Computed values

Within TASK, O-vacancy defect near the interface of an amorphous HfO2 film on amorphous InGa3Zn2O8 (0.7 angstroms inside the InGa3Zn2O8 (amorphous) from interface 1) (remark: one site in one model; the glass itself may hold the carrier; a nearby site is lower; a lower state of another sort isn't counted; a lower structure may be missing; the same calculation in HSE06 missed its lab check) is found to have a +2/0 trap level above the valence band edge of amorphous InGa3Zn2O8 of 2.46 eV.
The etch step (*N)2(*NH)Si(NH2) + HF(g) + HF(g) → (*N)(*NH)SiF(NH2) + *NH + HF(g) (HF breaking the Si-N back bond (to *N), with a second HF as the proton's relay) on amorphous Si3N4 functionalized with NH2 (4.3/nm²) and NH (4.3/nm²) (reaction site: Si, initial bonds to N: 1.71, 1.71, 1.81 and 1.85 Å, bond broken: 1.81 Å, cell area: 1.16 nm²) was studied in RPBE//r2SCAN+rVV10 (remark: r2SCAN+rVV10 missed its lab check on barriers; a higher saddle may lie on the way; a lower adsorbed state, with the proton already passed, may exist; a proton is already shared or passed in the adsorbed state; its edge-sharing tetrahedra may be unusually reactive; one patch of a glass that a learned potential made; one site of one small amorphous model; the surface is metastable, as it has a lower form), where its activation barrier relative to the adsorbed reactants equals 1.54 eV.
Within HSE06-D3(BJ)//r2SCAN+rVV10 with a ωB97M-V cluster correction, the reaction SiH2(g) → SiH2* (addition to dangling bonds; the Si atom bridges the two sites) at the two atoms of one dimer (bare Si and bare Si) on otherwise H-covered Si(001)-2×1 (2.36 nm² cell) (remark: not checked against measurements; a structure isn't fully relaxed) is found to have a reaction energy from separated reactants to product of -3.47 eV.
Within LAK on r2SCAN geometries, a Ga atom (bonded to 4 O and 1 H; to 4 O without the defect; 1.97 Å from the defect) at interstitial H (charge -1; as H on metal; nearest metals Zn at 1.6 Å, Ga at 2.0 Å, Zn at 2.2 Å, Zn at 2.8 Å and Ga at 2.9 Å) in a-InGaZnO4 (cooling rate 3 K/ps) (remark: such values missed their lab check; a learned potential made the glass; usually not the lowest form at this charge) is found to have a ⁷¹Ga quadrupolar coupling constant C_Q of -14.9 MHz.